Computed values

gaseous MoOCl(NMe2), name: chloro(dimethylamido)oxomolybdenum by ωB97M-V//ωB97X-D3(BJ) (remark: a ground state's spin is unsure) -> ground-state spin multiplicity (2S + 1) 3
gaseous InEt2⁻, anion of: diethylindium by ωB97M-V//ωB97X-D3(BJ) -> ground-state spin multiplicity (2S + 1) 1
gaseous NI by ωB97M-V//PBE0-D3(BJ) -> ground-state multiplicity 3
gaseous MoCl2(CO)⁺, cation of: carbonyldichloromolybdenum by ωB97M-V//ωB97X-D3(BJ) -> ground-state spin multiplicity (2S + 1) 4